Calculations on Hg₃PbTe₄ (space group Cm) with MACE-MPA-0 (machine-learned potential) yield an E_f of -0.2 eV/atom.
With rev-vdW-DF2, we obtain for CrSiTe₃ (chromium silicon tritelluride) (space group R3̄) a volume of 27 A^3/atom.
With HSE06@PBE, we obtain for ordered ZnS₀.₅Se₀.₅ (space group R3m) (under an applied pressure of 3 GPa) a calculated Eg of 2.8 eV.
With DFT-PBE, we obtain for olivine-type lithium manganese arsenate (+1% [001] uniaxial strain) (remark: not the ground state) a net magnetization of 0.7 μB/atom.
Calculations on ordered Zr₀.₂₅Ti₀.₇₅O₂ (space group Cm) (-3% isotropic strain within the (010) plane) with DFT-PBEsol yield a harmonic average of the effective mass of holes over crystal directions of 2.362 m_0, a ΔE vs. the undeformed cell of 23.57 meV atom⁻¹ and a direction-averaged in-plane stress σip (positive for tension) of -10.93 GPa.
Calculations on ZrNbTi₂O₈ (space group C222) (+2.4% (010) biaxial strain, out-of-plane dimension fixed) with DFT-PBE yield a ⟨dNN⟩ of 2.033 Å, a shortest center-to-vertex distance in the Zr coordination polyhedron of 2.114 Å and a distance from zirconium to the furthest atom in its first coordination sphere of 2.127 Å.
With DFT-r2SCAN, we obtain for ZrTiN2 (space group Cmmm) (-0.5% biaxial strain in the (010) plane) a unit-cell parameter a of 8.833 Å, a b of 12.56 Å, a lattice parameter c of 3.112 Å, a ρ of 6.427 g/cm3, a ⟨dNN⟩ of 2.158 Å and a shortest center-to-vertex distance in the Ti coordination polyhedron of 2.106 Å.
With r²SCAN+D3(BJ), we obtain for ordered Al₀.₅Ga₁.₅O₃ (space group Cm) a harmonic average of the effective mass of holes over crystal directions of 3.394 m_0.